DFT results

Task: estimate the HSE06 result for a boron-for-gallium substitution (B_{Ga}) in α-gallium oxide (R-3c) (charge +4, B relaxed off the site).
Answer: distance from B to O (the nearest O among the neighbors of B and of its starting site) 1.40 Å, distance from B to O (the 2nd nearest O among the neighbors of B and of its starting site) 1.45 Å, distance from B to O (the 3rd nearest O among the neighbors of B and of its starting site) 1.46 Å, distance from B to O (the 4th nearest O among the neighbors of B and of its starting site) 1.65 Å, distance from B to Ga (the nearest Ga among the neighbors of B and of its starting site) 2.43 Å and distance from B to O (the 5th to 6th nearest O among the neighbors of B and of its starting site) 2.45 Å